Calculated properties

## Ti2PtAgAl2 (P-6m2)
r2SCAN meta-GGA results
on-site magnetic moment m_Ti: 0.66 Bohr magnetons
on-site magnetic moment m_Pt: 0.05 Bohr magnetons
on-site magnetic moment m_Ag: 0.03 Bohr magnetons

## SrCuNi2F8 (No. 65)
r2SCAN+U results
shortest Cu–F bond length: 1.94 Å
shortest Ni–F bond length: 2.00 Å
shortest Sr–F bond length: 2.34 Å

## BaAgGa6 (No. 123)
r2SCAN meta-GGA results
dNN(Ga–Ga): 2.58 Å
shortest Ag–Ga bond length: 2.67 Å
shortest Ba–Ga bond length: 3.49 Å

## FrAuUSe3 (No. 63)
r2SCAN+rVV10 results
mean atomic volume: 30.4 A^3/atom

## Sc4CoPd3 (No. 123)
r2SCAN meta-GGA results
DOS at the Fermi level: 0.51 per eV per atom

## Ni5Ga3 (No. 55)
r2SCAN meta-GGA results
free-carrier plasma energy without interband screening: 3.35 eV
unscreened plasma energy (minimum over polarisation directions): 3.19 eV
energy of the lowest plasmon mode: 17.31 eV
−ε′/ε″ (633 nm): 0.52
solar energy absorption of an opaque layer: 37 %
daylight transmission at 10 nm thickness: 30 %

## ScHfCu2Al4 (No. 38)
r2SCAN meta-GGA results
real dielectric function ε1(633 nm): 1.7
imaginary part of the dielectric constant at a wavelength of 633 nm: 22

## Ba4RhSn (No. 15)
r2SCAN meta-GGA results
Vzz at the Rh nucleus: -7.66 ×10²¹ V/m²
EFG asymmetry (Rh): 0.02
Vzz at the Sn nucleus: 10.7 ×10²¹ V/m²
EFG asymmetry (Sn): 0.34